formula & system & method & remark & result \\
\hline
clean monoclinic HfO$_{2}$(001) & ordered monolayer of the carboxylic acid C7HF5O2 (R-COOH → RCOO* + H*, R = pentafluorophenyl, H* on a surface anion) & r2SCAN+rVV10 on rev-vdW-DF2 geometries & this kind of calculation missed its lab check; at one density or more, includes a rearrangement of the surface; at one density or more, the reference surface relaxed to a lower form & packing density with the lowest energy per molecule among 1.9, 2.53 and 3.79 2.53 molecules/nm² \\
pristine (110) surface of rutile TiO$_{2}$ & ordered monolayer of the phosphonic acid C12H24F3O3P (R-PO(OH)2 → RPO3H* + H*, R = 12,12,12-trifluorododecyl, H* on a surface anion) & optB88-vdW on rev-vdW-DF2 geometries & this kind of calculation missed its lab check; sensitive to the slab's thickness; at one density or more, not every molecule is bonded to the surface; at one density or more, protons moved, so the layer isn't quite the equation's product & packing density with the lowest energy per molecule among 2.61, 3.49 and 3.92 2.61 molecules/nm² \\
pristine Co(0001) & ordered monolayer of the carboxylic acid C13H23F3O2 (R-COOH → RCOO* + ½ H2, R = 12,12,12-trifluorododecyl) & optB88-vdW on rev-vdW-DF2 geometries & this kind of calculation missed its lab check & packing density with the lowest energy per molecule among 3.17, 3.81 and 4.76 4.76 molecules/nm² \\
pristine Al(111) & ordered monolayer of the thiol C12H10S (R-SH → RS* + ½ H2, R = biphenyl-4-yl) & rev-vdW-DF2 & this kind of calculation missed its lab check & packing density with the lowest energy per molecule among 3.63, 4.15 and 4.84 3.63 molecules/nm² \\
clean monoclinic ZrO$_{2}$($\bar{1}$11) & ordered monolayer of the carboxylic acid C12H24O2 (R-COOH → RCOO* + H*, R = undecyl, H* on a surface anion) & BEEF-vdW on rev-vdW-DF2 geometries & this kind of calculation missed its lab check & preferred areal density based on per-molecule energy (2.25 versus 4.51) 2.25 molecules/nm² \\
pristine W(110) & ordered monolayer of C6H6O (R-OH → RO* + ½ H2, R = phenyl) & BEEF-vdW on rev-vdW-DF2 geometries & this kind of calculation missed its lab check; at one density or more, a ring has leant over, and binds through its carbons & packing density with the lowest energy per molecule among 3.54, 4.04 and 4.72 4.04 molecules/nm² \\
bare NiAl(110) & ordered monolayer of the carboxylic acid C8H8O2 (R-COOH → RCOO* + ½ H2, R = benzyl) & rev-vdW-DF2 & this kind of calculation missed its lab check & preferred areal density based on per-molecule energy (3.46 versus 4.33) 3.46 molecules/nm² \\
bare RuAl(110) & ordered monolayer of the carboxylic acid C5H10O2 (R-COOH → RCOO* + ½ H2, R = butyl) & BEEF-vdW on rev-vdW-DF2 geometries & this kind of calculation missed its lab check; r2SCAN+rVV10's magnetism here may be an artefact & packing density with the lowest energy per molecule among 3.19, 3.99 and 5.32 3.19 molecules/nm² \\
pristine Rh(111) & ordered monolayer of the phosphonic acid C6H6F9O3P (R-PO(OH)2 → RPO3H* + ½ H2, R = 1H,1H,2H,2H-perfluorohexyl) & rev-vdW-DF2 & this kind of calculation missed its lab check & packing density with the lowest energy per molecule among 2.3, 2.68 and 3.22 3.22 molecules/nm² \\
pristine Pt(111) & ordered monolayer of C6H6O (R-OH → RO* + ½ H2, R = phenyl) & rev-vdW-DF2 & this kind of calculation missed its lab check & packing density with the lowest energy per molecule among 3.75, 4.28 and 5 3.75 molecules/nm² \\
bare AlN(10$\bar{1}$0) surface & ordered monolayer of the phosphonic acid C18H39O3P (R-PO(OH)2 → RPO3H* + H*, R = octadecyl, H* on a surface anion) & rev-vdW-DF2 & this kind of calculation missed its lab check; at one density or more, protons moved, so the layer isn't quite the equation's product; at one density or more, the molecules pull a cation off the surface, and may etch it & packing density with the lowest energy per molecule among 2.59, 3.24 and 4.32 3.24 molecules/nm² \\
bare tetragonal SrTiO3(001), SrO-ended & ordered monolayer of the sulfonic acid C18H38O3S (R-SO3H → RSO3* + H*, R = octadecyl, H* on a surface anion) & optB88-vdW on rev-vdW-DF2 geometries & this kind of calculation missed its lab check & packing density with the lowest energy per molecule among 2.2, 3.3 and 4.95 2.20 molecules/nm² \\